DFT results

transition-state theory on optB88-vdW//r2SCAN+rVV10 (no better than guessing on published processes) run on clean Ru(0001) vs. methylated amorphous SiO2 as a proxy for SiOCH, with Si-CH3 and OH densities of 2.8 and 1.4 nm⁻², initial uptake of (2,4-dimethylpentadienyl)(ethylcyclopentadienyl)ruthenium after the inhibitor trimethoxy(propyl)silane (100 Pa; a layer with a one-molecule gap in each cell wherever it stays), precursor at 10 Pa (remark: r2SCAN+rVV10 missed its lab check on sticking probabilities; first steps on ideal surfaces, not a film's selectivity; one patch of a glass that a learned potential made; the limits are for a further step that takes 1 s or no time; the slab may have a lower form; this approach missed its lab check on selectivity; uptake on SiOCH may be too low) finished: lower limit of log10 of the uptake-rate ratio Ru(0001)/SiOCH at 150 °C = 7.4, upper limit of log10 of the uptake rate on Ru(0001) over that on SiOCH at 150 °C = 8.9